1. PtRh4Ti5 (space group P4/mmm): PET-OMat-S (machine-learned potential) lowest zone-center optical phonon frequency (negative if imaginary) 42.52 cm⁻¹